DFT results

Q: What does r²SCAN give for a Ga atom (neighbours O at 1.82, 1.84, 1.87 and 1.94 Å; nearest metal Zn at 3.15 Å) in melt-quenched amorphous InGaZnO4 (quench rate 270 K/ps) (defect-free, melt-quenched sample 7) (remark: not checked against measurements; a learned potential made the glass)?
A: The initial-state Ga 1s core-level binding energy shift relative to the Ga average in the defect-free film is 0.02 eV.

Q: What does r²SCAN give for a Ga atom (bonded to 4 O; 2.54 Å from the defect) at an O vacancy (charge +2; the missing O was bonded to 2 In and 1 Ga; nearest metals In at 2.2 Å, Ga at 2.5 Å, Zn at 3.2 Å, Zn at 3.3 Å and In at 3.3 Å) in amorphous oxide with a metal composition of In:Ga:Zn = 5:1:6 (remark: not checked against measurements; a learned potential made the glass; includes a lasting rearrangement of the glass; without the cell's charged background, about 0.2 eV higher per unit of positive charge; with the core hole its sign may differ)?
A: The initial-state Ga 1s core-level binding energy shift relative to the Ga average in the defect-free film is 0.18 eV and the ΔE_B(Ga 1s, initial state) with respect to the same site in the defect-free cell is -0.03 eV.

Task: estimate the r²SCAN result for a Ga atom (bonded to 4 O; 3.69 Å from the defect) at interstitial H (charge +1; as a hydroxyl; nearest metals Ga at 2.3 Å, Ga at 2.6 Å, Ga at 2.6 Å, Ga at 2.7 Å and Ga at 2.9 Å) in amorphous oxide of In and Ga in the atomic ratio 1:5 (remark: not checked against measurements; a learned potential made the glass; without the cell's charged background, about 0.2 eV higher per unit of positive charge; with the core hole its sign may differ).
Answer: initial-state Ga 1s core-level binding energy shift relative to the Ga average in the defect-free film 0.27 eV and ΔE_B(Ga 1s, initial state) with respect to the same site in the defect-free cell 0.06 eV

Q: What does r²SCAN give for a Ga atom (bonded to 4 O; 3.78 Å from the defect) at an O vacancy holding one H (charge -1; as H on metal; the missing O was bonded to 2 Ga and 2 Zn; nearest metals Ga at 1.5 Å, Ga at 1.6 Å, Zn at 1.9 Å, Zn at 2.4 Å and Zn at 2.9 Å) in amorphous Ga-Zn oxide (Ga:Zn = 1:1) (remark: not checked against measurements; a learned potential made the glass; metals trap two of the electrons, and in HSE06 such forms are almost never as stable as charge +1; without the cell's charged background, about 0.2 eV higher per unit of positive charge; with the core hole its sign may differ)?
A: The initial-state Ga 1s core-level binding energy shift relative to the Ga average in the defect-free film is 0.38 eV and the ΔE_B(Ga 1s, initial state) with respect to the same site in the defect-free cell is 0.07 eV.

Task: estimate the r²SCAN result for a Ga atom (bonded to 5 O; 3.56 Å from the defect) at an O vacancy holding one H (charge +1; as H on metal; the missing O was bonded to 1 In and 2 Ga; nearest metals Ga at 1.8 Å, In at 2.2 Å, Ga at 2.9 Å, Ga at 3.4 Å and Ga at 3.6 Å) in amorphous oxide with a metal composition of In:Ga:Zn = 2:3:1 (remark: not checked against measurements; a learned potential made the glass; includes a lasting rearrangement of the glass; without the cell's charged background, about 0.2 eV higher per unit of positive charge; with the core hole its sign may differ).
Answer: initial-state Ga 1s core-level binding energy shift relative to the Ga average in the defect-free film -0.17 eV and ΔE_B(Ga 1s, initial state) with respect to the same site in the defect-free cell -0.15 eV

Q: What does r²SCAN give for a Ga atom (bonded to 5 O; 3.82 Å from the defect) at interstitial H (charge -1; as a hydroxyl; nearest metals Ga at 2.4 Å, Ga at 2.4 Å, Zn at 2.9 Å, Ga at 2.9 Å and Ga at 3.3 Å) in amorphous oxide of Ga and Zn in the atomic ratio 5:1 (remark: not checked against measurements; a learned potential made the glass; metals trap two of the electrons, and in HSE06 such forms are almost never as stable as charge +1; without the cell's charged background, about 0.2 eV higher per unit of positive charge; with the core hole its sign may differ)?
A: The initial-state Ga 1s core-level binding energy shift relative to the Ga average in the defect-free film is -0.22 eV and the ΔE_B(Ga 1s, initial state) with respect to the same site in the defect-free cell is -0.06 eV.

Q: What does r²SCAN give for a Ga atom (bonded to 4 O; 2.34 Å from the defect) at interstitial H (charge -1; as a hydroxyl; nearest metals Ga at 2.3 Å, Zn at 2.3 Å, In at 2.6 Å, Ga at 2.8 Å and Ga at 3.0 Å) in amorphous In-Ga-Zn oxide (In:Ga:Zn = 1:2:1) (remark: not checked against measurements; a learned potential made the glass; it may ionize in a larger cell; metals trap two of the electrons, and in HSE06 such forms are almost never as stable as charge +1; without the cell's charged background, about 0.2 eV higher per unit of positive charge; with the core hole its sign may differ)?
A: The initial-state Ga 1s core-level binding energy shift relative to the Ga average in the defect-free film is 0.22 eV and the ΔE_B(Ga 1s, initial state) with respect to the same site in the defect-free cell is -0.11 eV.

Q: What does r²SCAN give for a Ga atom (bonded to 4 O; 2.50 Å from the defect) at interstitial H (charge +1; as a hydroxyl; nearest metals Ga at 2.4 Å, Ga at 2.5 Å, Ga at 2.5 Å, Ga at 2.7 Å and In at 3.2 Å) in amorphous In-Ga-Zn oxide (In:Ga:Zn = 1:3:2) (remark: not checked against measurements; a learned potential made the glass; without the cell's charged background, about 0.2 eV higher per unit of positive charge; with the core hole its sign may differ)?
A: The initial-state Ga 1s core-level binding energy shift relative to the Ga average in the defect-free film is 0.43 eV and the ΔE_B(Ga 1s, initial state) with respect to the same site in the defect-free cell is 0.52 eV.